Formula & Case & Method & Remark & ΔE$_{f}$ [eV] \\
\hline
Pt$_{3}$SSe$_{5}$ & neutral Pt-site vacancy (next to 2 S and 4 Se) in a sheet, 27-atom supercell, elemental reference states & PBE & doubtful: it includes the strain energy of another functional's geometry & 2.84 \\